Simulation summary

## α-quartz SiO₂, O-C pair (Oᵢ–C_Si), ground-state structure at each charge state q
hybrid DFT (HSE06) results
remark: the supercell may bias an open shell's anisotropy; not checked against measurements
minimum principal component of the elastic dipole tensor, charge state +1, Fermi level at the valence band maximum (positive for expansion): -9.5 eV
P_2 (principal elastic dipole components ordered P_1 ≤ P_2 ≤ P_3, positive = expansive), q = +1, E_F = E_VBM: -4.5 eV
largest principal elastic dipole component, q = +1, Fermi level referenced to and set at the VBM (positive sign for lattice dilation): 8.3 eV

## amorphous Ta2O5 with 4.7 OH per nm², bis(ethylcyclopentadienyl)ruthenium adsorbed on a full inhibitor layer of acetylacetone (enol) (bound by Hacac + OH* → C5H7O2* + H2O; 3.1 per nm²), 1.27 nm² cell
rev-vdW-DF2//r2SCAN+rVV10 results
remark: not checked against measurements; crowded by its periodic images; one patch of a glass that a learned potential made; the slab has a lower form
molecular ΔE_ads (negative for binding): -0.80 eV

## monoclinic P21/c phase of ZrO₂ with 6.25% uncompensated vacancies on the O sublattice, Zr₃₂O₆₀ supercell, zero stress
DFT-LDA results
remark: not checked against measurements; the gap is narrow, which makes responses unsure
ε_r^S (static, mean): 21.1
direction-averaged optical permittivity: 7.35
lowest principal static κ at fixed strain: 17.1
intermediate principal static dielectric constant at constant strain: 22.2
highest principal static k value at fixed strain: 23.9

## bare hexagonal La2O3(0001), surface O atom (bonded to 5 La; 2.0 Å below the adsorbate-free surface's top heavy atom) beside the adsorbed product of the step HfCl4 → HfCl3* + Cl*, coverage 0.83 per nm²
r2SCAN ΔSCF on r2SCAN+rVV10 geometries results
remark: its lab check passed, but had no case like this; the substrate's O line converged slowly; the product may have lower forms
initial-state component of the O 1s binding energy shift with respect to the substrate line: -0.11 eV

## manganese interstitial embedded in the layer of an unsupported 2H-WSe₂ monolayer
r2SCAN+rVV10 + spin-orbit coupling results
remark: the same atoms are lower as another defect; such values missed their lab check
(0/+) CTL above the VBM: 0.26 eV
(0/+) CTL below the CBM: 1.15 eV
position of the +1/0 defect transition level relative to E_vac: -4.83 eV
(-/0) CTL above the VBM: 1.38 eV
(-/0) CTL below the CBM: 0.03 eV
position of the 0/-1 defect transition level relative to E_vac: -3.71 eV

## amorphous mixed oxide of indium, gallium and zinc in the atomic proportions 3:1:1, O atom (neighbours Zn at 1.99 Å (which has 4 O), Zn at 2.08 Å (5 O), In at 2.17 Å (5 O), Zn at 2.22 Å (4 O); H at 1.99 Å; 1.99 Å from the defect) with the most spin in its sphere at interstitial H (charge 0; as H on metal; nearest metals In at 1.9 Å, Ga at 2.0 Å, Zn at 2.4 Å, In at 3.5 Å and Zn at 3.6 Å)
LAK on r2SCAN geometries results
remark: a learned potential made the glass; the structure isn't a minimum in HSE06; this form is never the stable one in HSE06
s-projected atomic spin population (PAW sphere): 0.010 electrons
p spin population ρ_p inside the atom's PAW sphere: 0.329 electrons

## amorphous mixed oxide of indium, gallium and zinc in the atomic proportions 1:4:1, Ga atom (bonded to 5 O; 3.62 Å from the defect) at an O vacancy (charge +2; the missing O was bonded to 2 In and 1 Ga; nearest metals Ga at 2.2 Å, In at 2.5 Å, In at 2.6 Å, Ga at 3.1 Å and In at 3.4 Å)
HSE06 on r2SCAN geometries results
remark: such values missed their lab check; a learned potential made the glass
⁷¹Ga quadrupole coupling C_Q (eQV_zz/h): 22.8 MHz

## alpha-SnO, Nb dopant on a Sn site (Nb_Sn)
DD-RSH-CAM results
remark: an unsure finite-size correction; a charge may not be stable; this method missed its lab check on levels
zero-phonon line for hole capture in charge state +1: 0.25 eV
Franck-Condon shift d_FC for capture of a hole by a center of charge +1: 0.31 eV
average phonon energy ⟨ħω⟩ for hole trapping at a defect of charge +1: 46 meV
Huang–Rhys factor (lower bound) for hole capture in the +1 charge state: 6.9
classical activation energy for non-radiative capture of a hole by the defect with charge +1: 0.00 eV

## MoSi2 (space group I4/mmm), free-standing 1.81 nm thick (110) film, 8 atomic layers, with 5.6 N atoms/nm² adsorbed in an ordered layer on the top face
RPBE on rescaled r2SCAN geometries results
N(E_F) per atom of the conductor: 0.291 states/(eV atom)

## zinc-blende SiC, Ti dopant on a Si site (Ti_Si), electrically neutral
DFT (r2SCAN) results
nearest-neighbor Ti–C distance (4 C atoms): 2.00 Å
harmonic titanium–carbon stretch constant for the 4 closest carbon atoms: 12.3 eV/Å²

## the reaction CH2NCH2* → CH2NCH* + H* on Ir(111)
optB88-vdW//rev-vdW-DF2 results
remark: the same calculation in rev-vdW-DF2 missed its lab check
reaction barrier measured from the adsorbed reactant: 0.52 eV

## free pair of neutral silver and osmium atoms, lowest potential curve found, separated-atom asymptote set to zero
scalar-relativistic ωB97M-V results
remark: not checked against measurements
potential energy of interaction with the atoms 0.9 Å apart: 423.8 eV
potential energy of interaction with the atoms 1 Å apart: 259.3 eV

## transition state of the gas-phase reaction HfCpCl3 + SiH3OH → Hf(OSiH3)Cl3 + CpH, singlet path; second reactant: a molecular model of a lone silanol, in its smallest model; surface modeled: silica
ωB97X-D3(BJ) results
Hf···C separation in the bond undergoing cleavage: 2.55 Å
MBO of the breaking Hf–C bond: 0.78
H···O separation in the bond undergoing cleavage: 1.29 Å
MBO of the breaking H–O bond: 0.33
length of the developing hafnium–oxygen bond: 2.07 Å
Mayer bond order of the developing hafnium–oxygen bond: 0.65

## HBr adsorbed on Si-terminated tetragonal WSi2(112)
detailed balance with unit sticking on r2SCAN+rVV10//rev-vdW-DF2 results
remark: the same calculation in rev-vdW-DF2 missed its lab check on binding energies
log10 of the desorption rate constant in s⁻¹ at 200 °C: 11.4
log10 of the desorption rate constant in s⁻¹ at 300 °C: 11.8
log10 of the desorption rate constant in s⁻¹ at 400 °C: 12.1

## breakdown of CNH₂ already adsorbed on Co/Si-terminated CoSi(100) into NH₂* and adsorbed C
optB88-vdW//rev-vdW-DF2 results
remark: the same calculation in rev-vdW-DF2 missed its lab check
reaction barrier measured from the adsorbed reactant: 1.33 eV

## diamond cubic Si (space group Fd-3m), interstitial W, in its lowest form at each charge
hybrid DFT (HSE06) results
formation energy change ΔE_form of the defect in charge state 0 for a -1.5% hydrostatic change in cell volume: 24 meV
formation energy change ΔE_form of the defect in charge state 0 for a +1.5% hydrostatic change in cell volume: -20 meV
ΔE_f at -2% biaxial strain in the (001) plane, lowest-energy defect orientation, q = 0: 46 meV
ΔE_f at +2% biaxial strain in the (001) plane, lowest-energy defect orientation, q = 0: -28 meV
strain-induced shift in formation energy for the lowest-energy defect orientation, uniaxial stress along [110], -1% strain, q = 0: 7 meV
strain-induced shift in formation energy for the lowest-energy defect orientation, uniaxial stress along [110], +1% strain, q = 0: -11 meV